a-Si:H with C_H = 10 at.% (simulation cell: H₁₂Si₁₀₈), reaction Si-H + NH3 → Si-NH2 + H2 of one molecule with one Si-H bond, one 1.51 Å Si–H bond chosen for a low-energy product, attacked Si bonded to 1 H and 3 Si, leaving H bonded to 1 Si by r2SCAN on r2SCAN+rVV10 geometries (remark: barely checked against measurements; a learned potential made the glass; probably about 0.2 eV too low, to judge by coupled cluster on molecules; the highest of 2 saddles) -> activation energy relative to the molecule's lowest-energy state next to the bond 0.82 eV